Nb2VAl (P42/mmc, no. 131) | DFT (r2SCAN) | net magnetic moment 0.00 μB/atom
KSr4B3N6 (Im-3m) | hybrid DFT (HSE06) | calculated least direct gap 3.64 eV
ε-Bi2O3 | r2SCAN+rVV10 | density 8.94 g/cm³ | energy above competing phases 14 meV/atom | cohesive energy 4.06 eV/atom; vs observed: Bi2O3 (bismite, P21/c): density = 9200 kg/m³ (298 K); Bi2O3 (monoclinic, P21/c): cohesive energy = 3.573 eV per atom (0 K)
Li2BeF4 (Pbam, no. 55) | DFT (r2SCAN) | density 2.93 g/cm³ | energy above competing phases 141 meV/atom | cohesive energy 4.69 eV/atom
Li3Sc(BO3)2 (P21/c, no. 14) | DD-r2SCANH | calculated band gap 8.85 eV
NpNiSi2 (Cmcm, no. 63) | DFT (r2SCAN) | net magnetic moment 0.00 μB/atom; vs observed: NpNiSi2 (phase not stated): saturation moment per atom = 0.268 μB (5 K, magnetization)
VSiSb (P4/nmm, no. 129) | DFT-PBE | density 6.70 g/cm³ | cohesive energy 4.50 eV/atom | states at Fermi level 0.24 per eV per atom
Li2TcCl6 (R-3, no. 148) | r2SCAN+rVV10 | calculated band gap 2.03 eV